Computed values

| compound | symmetry | method | reflectance at a wavelength of 450 nm [%] | reflectance at a wavelength of 550 nm [%] | reflectance at a wavelength of 633 nm [%] | reflectance at a wavelength of 650 nm [%] |
|---|---|---|---|---|---|---|
| 4H-Au | P63/mmc | r²SCAN | 51 | 51 | 85 | 89 |
| ZnInGaSn | #216 | r²SCAN | 93 | 92 | 93 | 93 |
| Ni2Cu3Ga8 | #65 | r²SCAN | 65 | 59 | 53 | 52 |
| ordered Hf0.5Ti0.5Si | #11 | r²SCAN | 45 | 47 | 50 | 51 |
| La2Pd3CuAs4 | P-4m2 | r²SCAN | 47 | 46 | 42 | 41 |
| ScMgCu4Sn2 | P4/mmm | r²SCAN | 60 | 65 | 62 | 62 |
| PdS2 | #58 | r²SCAN | 35 | 30 | 38 | 40 |
| Sb(SO4)2 | P-3m1 | r2SCAN+rVV10 | 4 | 19 | 13 | 12 |
| NbNi6Zn | P4/mmm | r²SCAN | 62 | 65 | 69 | 70 |
| Hf2TaC2 | #15 | r²SCAN | 42 | 43 | 46 | 46 |
| Ca5(PO4)3 | #176 | r²SCAN | 16 | 9 | 7 | 7 |
| La2PdSi | #11 | r²SCAN | 45 | 48 | 50 | 50 |